Simulation summary

antipolar orthorhombic (Pbca) ZrO2 with Er on 12.5% of the cation sites and compensating vacancies on 3.12% of the O sites, stress-free, one quasi-random Zr28Er4O62 cell by GGA-PBEsol (remark: not checked against measurements; a more distorted form of the stress-free polar phase is lower) -> ΔE relative to the polar Pca2_1 phase -15.8 meV per formula unit
amorphous InGaZnO$_{4}$ with a low mass density of 5.53 g cm⁻³, Zn atom (bonded to 4 O; 3.62 Å from the defect) at an O vacancy (charge 0; the missing O was bonded to 1 In, 1 Ga and 2 Zn; nearest metals In at 1.9 Å, Zn at 2.0 Å, Zn at 2.2 Å, Ga at 2.3 Å and Zn at 3.6 Å) by HSE06 on r²SCAN geometries (remark: such values missed their lab check; a learned potential made the glass) -> electric quadrupole interaction constant C_Q(⁶⁷Zn) 21.5 MHz
unsupported 8-cation-layer ZrO$_{2}$ (101) slab cleaved from the tetragonal P42/nmc phase, indices w.r.t. 3.6×3.6×5.2 Å cell, O swapped for 2 F on both sides, 4× per side per 45 Å² by r²SCAN+rVV10 (remark: not checked against measurements; it may have no barrier to the lower form; only metastable) -> magnitude of the in-plane relative cation–anion displacement in the middle of the slab 0.026 Å, unsigned cation–anion polar displacement along the film normal at mid-thickness 0.009 Å
Al-doped rutile TiO$_{2}$ with 1 Al replacing Ti and 1 interstitial H per 8 formula units, most stable configuration found, (110)-oriented film coherently strained on SnO$_{2}$, P1 symmetry, axes of the ideal rutile cell with a ≤ b, monodomain, 0 K, fixed strain by GGA-PBEsol (remark: the same calculation in r2SCAN+rVV10 missed its lab check; the cell is polar, so this may be a frozen ferroelectric's response; undoped rutile TiO2 comes out much too soft) -> average static dielectric constant 55.4, out-of-plane static dielectric constant 58.1, static dielectric constant ε$_{0}$ in the a direction 56.9, ε$_{b}$(0) 54.3, static ε$_{r}$ along c 54.9
gaseous GeF3Br, name: bromotrifluorogermane by ωB97M-V//ωB97X-D3(BJ) -> ionisation energy (vertical) 12.25 eV
fourth transition state in the aqueous cleavage of the Si-N bond of SiF3-NH2 (a cluster model of silicon nitride) by OH⁻, 3 further explicit waters, etchant at 1 mol/L, associative path; at this point: H transfer by B3LYP-D4/C-PCM -> Si(central)–N(leaving) bond length 1.972 Å, imaginary frequency (absolute value) 739 cm^-1
sublimation Al2(dmae)2(Me)4(s) → Al2(dmae)2(Me)4(g), molecular crystal, space group Pccn, 4 formula units per primitive cell, hypothetical packing copied from the In analogue by rev-vdW-DF2 (remark: this method missed its lab check on differences between like compounds; this functional's sublimation energies depend on the pseudopotentials) -> ΔE$_{sub}$ (static, no vibrations) 123.7 kJ mol⁻¹, enthalpy of sublimation at 298 K 119.0 kJ mol⁻¹, negative of the intermolecular lattice energy 126.3 kJ mol⁻¹, conformational energy change from the in-crystal to the relaxed gas-phase geometry -2.6 kJ mol⁻¹
a-HfO$_{2}$ surface, no adsorbates, etch step CH2F2(g) → CH2F (on 1 Hf and 1 O) + F (on 1 Hf) (CH2F2 breaking its C-F bond), 1.19 nm² surface cell by rev-vdW-DF2//r²SCAN+rVV10 (remark: not checked against measurements; one patch of a glass that a learned potential made) -> ΔE‡ relative to the adsorbed state 0.65 eV, energy of the transition state relative to the isolated reactants -0.14 eV, reverse activation energy 2.60 eV
Al-substituted anatase TiO$_{2}$ with 2 Al on the Ti sublattice and 1 vacancy on the O sublattice per 8 f.u., most stable configuration found, (001)-oriented film, -2% in-plane biaxial strain, P1 symmetry by r²SCAN+rVV10 (remark: not checked against measurements; the anatase cell is partly reconstructed; functionals give different forms of the anatase cell) -> total-energy difference (strained minus stress-free cell) -2.1 meV per formula unit, mean biaxial stress (negative if compressive) -0.9 GPa
Mg substituting for one Mo atom in the first layer of the Mo(100) surface by rev-vdW-DF2 -> Mg height above the topmost atoms of the clean surface 0.45 Å, Δr(Mg) relative to the lattice site 0.53 Å, minimum Mg–Mo interatomic distance 2.90 Å, Bader charge on Mg 1.21 e, maximum host-atom displacement 0.18 Å
amorphous In-Ga-Zn-O (In:Ga:Zn = 1:3:6), O atom (neighbours Ga at 1.79 Å (which has 4 O), Zn at 1.96 Å (3 O), In at 2.14 Å (5 O); 2.43 Å from the defect) at interstitial H (charge -1; as H on metal; nearest metals Zn at 1.7 Å, In at 1.8 Å, In at 2.7 Å, Zn at 3.3 Å and In at 3.4 Å) by r²SCAN ΔSCF (remark: not checked against measurements; a learned potential made the glass; usually not the lowest form at this charge; without the cell's charged background, about 0.2 eV higher per unit of positive charge) -> oxygen 1s core-level binding energy minus its mean value in the film without defects -0.30 eV
wurtzite AlN co-doped with Mg (16.7% of cation sites) and Ti (16.7% of cation sites), zero pressure, one Al$_{32}$Mg$_{8}$Ti$_{8}$N$_{48}$ SQS by HSE06 on r²SCAN+rVV10 geometries (remark: this method missed its lab check) -> calculated E$_{g}$ (counting any defect levels) 2.74 eV
pair of neutral Cr and Cs atoms in vacuum, lowest state found, referenced to the free atoms by scalar-relativistic MP2 (remark: not checked against measurements) -> potential energy of interaction with the atoms 1.8 Å apart 7.971 eV, potential energy of interaction with the atoms 2 Å apart 3.963 eV
wurtzite ZnO containing 8.33 at.% calcium relative to total cations, (0001) film, biaxial strain ε = -1%, one Zn$_{44}$Ca$_{4}$O$_{48}$ quasirandom cell, no domain walls by r²SCAN (remark: not checked against measurements) -> e33 1.26 C/m², e31 -0.69 C/m², e15 -0.51 C/m², e31,f piezoelectric coefficient of a substrate-clamped film -1.39 C/m²
4H-SiC, silicon divacancy (V$_{\mathrm{Si}}$–V$_{\mathrm{Si}}$), at the h site of Si and the k site of Si, spin moment 6 μB in charge state -2 and 5 μB in charge state -3, metastable in charge states -2 and -3 by HSE (remark: the same atoms are lower as another defect; the pair isn't bound at some charges; from an extrapolated curve; such barriers missed their lab check, and real ones can be far lower) -> classical electron capture barrier at charge -2 from the configuration coordinate diagram 0.02 eV
loss of one H atom from adsorbed HN(CH$_{3}$)$_{2}$ to the surface, forming N(CH$_{3}$)$_{2}$* and H*, on Si-terminated CoSi$_{2}$(111) by harmonic transition-state theory on rev-vdW-DF2 (remark: this method missed its lab check on barriers) -> log₁₀ of the forward rate constant k$_{f}$ (s⁻¹) at 200 °C 6.1, log₁₀ of the forward rate constant k$_{f}$ (s⁻¹) at 300 °C 7.4, log₁₀ of the forward rate constant k$_{f}$ (s⁻¹) at 400 °C 8.4, 300 °C reverse rate constant per site at unit coverages, log10(k/s⁻¹) 6.7, log10 of the reactive sticking coefficient at 300 °C -0.1